Q: What does HSE give for S on Te's site in zinc-blende CdTe (F-43m)?
A: The only thermodynamically stable charge state is 0.00 e.

Q: What does HSE give for Ce on Ga's site in Ga3AlP4 (P-43m) (an ordered alloy) (remark: not checked against measurements)?
A: The only thermodynamically stable charge state is 0.00 e.

Q: What does HSE give for In_Al in Ga₇AlAs₈ (F4̄3m, #216) (ordered alloy)?
A: The only thermodynamically stable charge state is 0.00 e.

Q: What does DD-RSH-CAM give for Mo_Bi in rhombohedral bismuth selenide (R3̄m, #166) (remark: this method missed its lab check)?
A: The only thermodynamically stable charge state is 0.00 e.

Task: estimate the DD-RSH-CAM result for Pdᵢ in rhombohedral antimony telluride (remark: a lower state may be missing; a further charge may be stable; this method missed its lab check).
Answer: only thermodynamically stable charge state 0.00 e

Q: What does r²SCAN+rVV10 with HSE06 band edges give for Arᵢ in tellurium-I (remark: a lower state may be missing; this method missed its lab check)?
A: The only thermodynamically stable charge state is 0.00 e.

Q: What does HSE give for Zn_Pb in rocksalt lead selenide (Fm3̄m, #225) (remark: this method missed its lab check)?
A: The only thermodynamically stable charge state is 0.00 e.

Q: What does DD-RSH-CAM give for Sr_Ge in Ge₄Se₃S (P1̄, #2) (ordered alloy, host site 2i (neighbors: 1 × S, 2 × Se, ⟨d⟩ = 2.53 Å))?
A: The only thermodynamically stable charge state is 0.00 e.

Task: estimate the r²SCAN+rVV10 with HSE06 band edges result for N_As in Al₂SbAs (P4̄m2, #115) (ordered alloy).
Answer: only thermodynamically stable charge state 0.00 e

Task: estimate the HSE result for O on Se's site in MgZn3Se4 (P-43m) (an ordered alloy).
Answer: only thermodynamically stable charge state 0.00 e

Task: estimate the r²SCAN with HSE06 band edges result for Te_Se in MgZn₇Se₈ (F4̄3m, #216) (site 16e of an ordered alloy, 4 Zn neighbours, ⟨d⟩ = 2.47 Å).
Answer: only thermodynamically stable charge state 0.00 e